When tetragonal calcium chloride (P42/mnm, no. 136) (under 1.5 GPa pressure) is calculated with WC, the hole effective mass mh* harmonically averaged over directions is 2.009 m_0. We ran PBE on Hg2Zn3S4Se (Imm2) (+1.5% shear strain between [100] and [010]) and found that its hole effective mass mh* harmonically averaged over directions is 0.159 m_0, its strain energy per atom is 0.235 meV atom⁻¹ and its stress in shear is 0.212 GPa. When BaSrHfSnO6 (F-43m) is calculated with PBEsol (remark: doubtful), the hole effective mass mh* harmonically averaged over directions is 1.129 m_0. We ran PBEsol on trigonal ScAl4BN6 (P3m1, no. 156) and found that its hole effective mass mh* harmonically averaged over directions is 1.082 m_0.